Simulation summary

r2SCAN+D3(BJ) gives a sheet of Ag2BrCl3 (Pm) (5 layers) a mean density of states in a window of roughly ±0.2 eV centred on EF of 0.789 states/eV per atom. r2SCAN+SOC gives the (100) face of Nb₂Si (I4/mcm) (film 9.2 angstroms in thickness) a mean density of states in a window of roughly ±0.2 eV centred on EF of 0.781 states/eV per atom. hybrid DFT (HSE06) gives CaZrP₂ (R3m) a mean density of states in a window of roughly ±0.2 eV centred on EF of 0.092 states/eV per atom. DFT (r2SCAN) predicts that the (110) face of WMn₂Si (Fm3̄m) (film 6.1 angstroms in thickness) has a mean density of states in a window of roughly ±0.2 eV centred on EF of 0.555 states/eV per atom, a spin polarization near the Fermi level of -59.15 % and a maximum site-projected spin moment of 2.641 Bohr magnetons. DFT (r2SCAN) gives the (001) surface of ScHfAg (Pnma) (18.1 Å film) a mean density of states in a window of roughly ±0.2 eV centred on EF of 1.406 states/eV per atom. hybrid DFT (HSE06) gives the (101̄0) face of Mg₃Y₃IrZn₂ (P6̄2m) (film 18.5 angstroms in thickness) a mean density of states in a window of roughly ±0.2 eV centred on EF of 0.822 states/eV per atom. DFT-PBEsol gives the (100) face of GdAu₂Si₂ (I4/mmm) (film 4.2 angstroms in thickness) a mean density of states in a window of roughly ±0.2 eV centred on EF of 0.432 states/eV per atom, a spin polarization near the Fermi level of -26.82 % and a maximum site-projected spin moment of 6.960 Bohr magnetons. rev-vdW-DF2 gives the (001) face of Sc₃Au₂Ga₄ (C2/m) (film 7.3 angstroms in thickness) a mean density of states in a window of roughly ±0.2 eV centred on EF of 0.564 states/eV per atom. hybrid DFT (HSE06) predicts that the (101̄0) face of Hf₃AuCu₂Zn₃ (P6̄2m) (film 12.0 angstroms in thickness) has a mean density of states in a window of roughly ±0.2 eV centred on EF of 0.509 states/eV per atom. TM gives NbNi₂Al₃ (P4/mmm) a mean density of states in a window of roughly ±0.2 eV centred on EF of 0.406 states/eV per atom. hybrid DFT (HSE06) gives the (101) face of PdTl₂ (I4/mcm) (film 6.5 angstroms in thickness) a mean density of states in a window of roughly ±0.2 eV centred on EF of 0.410 states/eV per atom. DFT-PBEsol gives La₄Zn₂In (R3̄m) a mean density of states in a window of roughly ±0.2 eV centred on EF of 1.042 states/eV per atom, a C11 of 53.00 GPa, a C12 of 52.27 GPa, a C13 of 17.00 GPa, a C33 of 86.63 GPa and a C44 of 7.48 GPa. vdW-DF-cx predicts that the (110) face of FePt₄Pd₄ (I4/mmm) (film 11.6 angstroms in thickness) has a mean density of states in a window of roughly ±0.2 eV centred on EF of 1.130 states/eV per atom, a spin polarization near the Fermi level of -6.52 % and a maximum site-projected spin moment of 3.243 Bohr magnetons. MS-PBEl predicts that the (001) face of Ti₃ZnAl (Cmcm) (film 7.8 angstroms in thickness) has a mean density of states in a window of roughly ±0.2 eV centred on EF of 1.200 states/eV per atom. DFT (r2SCAN) predicts that NaFeH3 (P63/mmc) has a mean density of states in a window of roughly ±0.2 eV centred on EF of 0.327 states/eV per atom, a spin polarization near the Fermi level of -55.73 % and a maximum site-projected spin moment of 2.093 Bohr magnetons. DFT (r2SCAN) gives the (110) face of Au₅In (P2/m) (film 5.7 angstroms in thickness) (remark: doubtful: the cells may differ in a second way, such as a distortion that only some of them made, so their differences needn't come from the stated change) a mean density of states in a window of roughly ±0.2 eV centred on EF of 0.265 states/eV per atom.